{"formula": "Lu2CrAlO6", "sg": "P4/mmm", "xc": "hybrid DFT (HSE06)", "remark": "not the ground state", "calculated E_gap [eV]": 3.04}